With r²SCAN+rVV10 on rescaled rev-vdW-DF2 geometries, we obtain for interstitial nitrogen in the subsurface region of stepped Ru(10-15) (N coverage of 1.0 atoms/nm², most favorable site at most 2.15 Å beneath the surface) (remark: the same calculation in rev-vdW-DF2 missed its lab check on pure metals) a ΔE_abs for NH₃(g) → N(abs) + 3/2 H₂(g) (negative if exothermic) of 1.27 eV and an E − E(N on surface) of 1.76 eV.

Calculations on interstitial O in the subsurface of Si/Ti-terminated Ti₅Si₃(0001) (O in its lowest-energy position at 2.15–4.3 Å depth, 2.1 atoms nm⁻²) with rev-vdW-DF2 (remark: this method missed its lab check on pure metals) yield an absorption energy (O referenced to gas-phase H₂O − H₂, negative = exothermic) of -3.62 eV and an E − E(O on surface) of -0.42 eV.

Calculations on interstitial chlorine just below the rhodium (111) surface (Cl in its lowest-energy position at 2.15–4.3 Å depth, 1.8 atoms nm⁻²) with rev-vdW-DF2 (remark: this method missed its lab check on pure metals; metastable, as a structure with a displaced host atom lies over 1 eV lower) yield an absorption energy of chlorine with respect to gaseous HCl minus half a molecule of H₂ (negative values are exothermic) of 6.10 eV and an E − E(Cl on surface) of 7.45 eV.

With rev-vdW-DF2, we obtain for nitrogen interstitial in the subsurface region of PtSi(011) (Si-terminated) (in the b < a < c setting, N surface density 1.3 atoms/nm², most stable site at depth d, 2.37 Å ≤ d ≤ 4.73 Å) (remark: this method missed its lab check on pure metals) a ΔE_abs for NH₃(g) → N(abs) + 3/2 H₂(g) (negative if exothermic) of 2.31 eV.

Calculations on interstitial silicon in the subsurface region of stepped Mo(321) (Si in its lowest-energy position at 2.15–4.3 Å depth, 1.8 atoms nm⁻²) with RPBE on rescaled rev-vdW-DF2 geometries (remark: the same calculation in rev-vdW-DF2 missed its lab check on pure metals; metastable, as a structure with a displaced host atom lies over 1 eV lower) yield an absorption energy (Si taken from solid Si, negative if exothermic) of 5.00 eV and an E − E(Si on surface) of 6.48 eV.

Calculations on subsurface interstitial C under the Si-terminated C49-TiSi2(021) surface (axes a < c < b, 1.2 C atoms/nm², most stable site 2.37 to 4.73 Å deep) with RPBE on rescaled rev-vdW-DF2 geometries (remark: the same calculation in rev-vdW-DF2 missed its lab check on pure metals; the real surface would probably be partly covered by its own adatoms) yield an absorption energy (C referenced to gas-phase CH₄ − 2 H₂, negative = exothermic) of 3.41 eV and an E − E(C on surface) of 1.76 eV.

With r²SCAN+rVV10 on rescaled rev-vdW-DF2 geometries, we obtain for boron interstitial in the subsurface region of ScSi(010) (Sc-terminated) (c shortest, b longest, 1.7 B atoms per nm², ground-state site at depth from 2.15 to 4.3 Å) (remark: the same calculation in rev-vdW-DF2 missed its lab check on pure metals) a ΔE_abs for BH₃(g) → B(abs) + 3/2 H₂(g) (negative if exothermic) of 0.44 eV and an E − E(B on surface) of -0.17 eV.

With rev-vdW-DF2, we obtain for subsurface interstitial B under the Ni/Si-terminated NiSi(010) surface (axes b < a < c, 1.7 B atoms/nm², most stable site up to 2.15 Å deep) (remark: this method missed its lab check on pure metals; a host atom moved far off its site; metastable, as a structure with a displaced host atom lies over 1 eV lower) a ΔE_abs for BH₃(g) → B(abs) + 3/2 H₂(g) (negative if exothermic) of 0.36 eV and an E − E(B on surface) of 0.82 eV.

With r²SCAN+rVV10 on rescaled rev-vdW-DF2 geometries, we obtain for subsurface S interstitial in Ni-terminated δ-Ni₂Si(100) (cell axes with b < a < c, 1.9 S/nm², most stable site within the top 2.15 Å) (remark: the same calculation in rev-vdW-DF2 missed its lab check on pure metals; the clean slab may be magnetic; a host atom moved far off its site) an absorption energy (S referenced to gas-phase H₂S − H₂, negative = exothermic) of 1.12 eV.